* CH3 adsorbed on Ni-terminated δ-Ni2Si(100) (axes b < a < c) precovered with 7.6 CH3 per nm², 1.05 nm² cell: rev-vdW-DF2 (remark: the layer rearranges into a higher form than its reference, and a lower one may exist; the search may have missed a lower arrangement of the layer) shortest C-Si distance (adsorbate C, surface Si) 1.95 angstrom, shortest C-Ni distance (adsorbate C, surface Ni) 2.31 angstrom, longest C–H bond in the adsorbed species 1.12 angstrom
* CH$_2$ on CH$_3$-covered, Si-terminated CoSi$_2$(111) (CH$_3$ coverage 5.4 nm⁻²), slab cell with a surface area of 1.12 nm²: rev-vdW-DF2 (remark: the surface itself rearranges) shortest C-Si distance (adsorbate C, surface Si) 1.82 angstrom, shortest C-Co distance (adsorbate C, surface Co) 2.11 angstrom, intra-adsorbate C–H bond length 1.09 angstrom
* C2 adsorbed on the Si-terminated NbSi$_2$(10$\bar{1}$2) surface precovered with 11.7 Si atoms/nm², slab cell with a surface area of 1.53 nm²: rev-vdW-DF2 (remark: the surface itself rearranges; the layer rearranges into a lower form than its reference) shortest C-Si distance (adsorbate C, surface Si) 1.84 angstrom, shortest C-Nb distance (adsorbate C, surface Nb) 2.55 angstrom, C–C bond length in the adsorbate 1.41 angstrom
* CH$_3$ adsorbed on Si(111)-(1×1)-H with monolayer H termination of the top Si atoms, adsorbed as the whole molecule, 0.87 per square nanometre: r2SCAN+rVV10 (remark: at best metastable, as a reacted form is lower in r2SCAN+rVV10; a bond of the surface opens) shortest adsorbate–surface C–Si distance 1.89 angstrom, largest-magnitude change in C-H bond length on adsorption (signed) 0.015 angstrom
* CH$_3$ on CO-covered, Si-terminated NiSi$_2$(111) (CO coverage 7.8 nm⁻²), slab cell with a surface area of 1.15 nm²: rev-vdW-DF2 (remark: the surface itself rearranges; the layer rearranges into a lower form than its reference; the layer has a lower arrangement that the search missed; the layer is metastable) shortest C-Si distance (adsorbate C, surface Si) 1.90 angstrom, intra-adsorbate C–H bond length 1.10 angstrom
* CH$_3$CNCH$_2$ on the Ni/Si-terminated NiSi(010) surface (b < a < c setting): rev-vdW-DF2 shortest C-Si distance (adsorbate C, surface Si) 1.92 angstrom, shortest N-Si distance (adsorbate N, surface Si) 1.82 angstrom, shortest C-Ni distance (adsorbate C, surface Ni) 2.25 angstrom, intra-adsorbate C–H bond length 1.10 angstrom, longest C–N bond in the adsorbed species 1.46 angstrom, C–C bond length in the adsorbate 1.51 angstrom
* CH$_2$CH/HfSi(210) adsorption system (Si-terminated surface, crystal axes chosen so that b < c < a): rev-vdW-DF2 shortest C-Si distance (adsorbate C, surface Si) 1.90 angstrom, shortest C-Hf distance (adsorbate C, surface Hf) 2.34 angstrom, shortest H-Hf distance (adsorbate H, surface Hf) 2.18 angstrom, longest C–H bond in the adsorbed species 1.14 angstrom, C–C bond length in the adsorbate 1.45 angstrom